Simulation summary

We ran RPBE//rev-vdW-DF2 on the reaction Rh(CH2CHCH2)(CO)2* → Rh(CH2CHCH)(CO)2* + H* on Rh(211) precovered with 7.5 NH per nm² (1.07 nm² cell) (remark: the layer rearranges into a higher form than its reference, and a lower one may exist) and found that its ETS − EIS, with the adsorbed reactant as initial state is 1.20 eV and its energy of the activated complex relative to the reactant in the gas phase is 1.19 eV.
When the reaction CH3CH2OH* → CH3CH2O* + H* on Mo(110) precovered with 2.9 (CH3)3CN per nm² (1.75 nm² cell) is calculated with r²SCAN+rVV10//rev-vdW-DF2 (remark: the same calculation in rev-vdW-DF2 missed its lab check on clean surfaces' barriers), the ETS − EIS, with the adsorbed reactant as initial state is 0.41 eV and the reverse reaction barrier with respect to separately adsorbed products is 2.10 eV.
We ran optB88-vdW//rev-vdW-DF2 on CH₃CHI* → CH₂CHI* + H* on Pt(111) (remark: the same calculation in rev-vdW-DF2 missed its lab check) and found that its ETS − EIS, with the adsorbed reactant as initial state is 1.02 eV.
We ran r²SCAN+rVV10//rev-vdW-DF2 on the surface reaction SiI₃OCH(CH₃)₂* → CH₃CH(CH₃)O* + SiI₃* on C54 TiSi₂(131) (Si/Ti termination, a < b < c setting) (remark: the same calculation in rev-vdW-DF2 missed its lab check; an adsorbate has partly split; it probably has a faster way to split) and found that its ETS − EIS, with the adsorbed reactant as initial state is 0.61 eV.